GGA-PBEsol gives the band of the Si-O stretch of O bonded to Hf and Si (mixed with the Hf-O stretch of O bonded to Hf and Si; one mode per cell) at the reacting site after the step O-Hf(C5H5)(NMe2)(OH)* + H2O → O-Hf(C5H5)(OH)2* + HNMe2 (earlier: HfCp(NMe2)3 binds at O-H and loses NMe2 as HNMe2, then H2O replaces the grafted group's NMe2 with OH, releasing HNMe2) on α-cristobalite SiO2(101) with a single-silanol density of 4.9 nm⁻² (1.6 nm² cell) (remark: not checked against measurements; the product may have lower forms; rough, from few k-points) an infrared intensity (per cell, summed over both in-plane directions) of 45 km/mol.